Simulation summary

According to r²SCAN+rVV10, K2MnZr2Te6 (C2/m, monoclinic) has a magnetization M of 0.00 μB per atom. According to r2SCAN meta-GGA, Ni12ZnAs3 (P4/mmm) has a magnetization M of 0.00 μB per atom. According to r2SCAN meta-GGA, La5Pt2O12 (C2/m, monoclinic) has a magnetization M of 0.05 μB per atom. According to r2SCAN meta-GGA, Ca2MnAlS5 (Cmc2_1, orthorhombic) has a magnetization M of 0.00 μB per atom. According to r²SCAN+rVV10, CuRuBr6 (C2/m, monoclinic) has a magnetization M of 0.00 μB per atom. At the r2SCAN meta-GGA level, Ba3RhIn (Pm, monoclinic) shows a magnetization M of 0.07 μB per atom. At the r²SCAN+U+rVV10 level, ordered Cs0.5Na0.5VBr4 (R-3, rhombohedral) shows a magnetization M of 0.33 μB per atom. According to r²SCAN+U, InVF6 (Fm-3m) has a magnetization M of 0.25 μB per atom.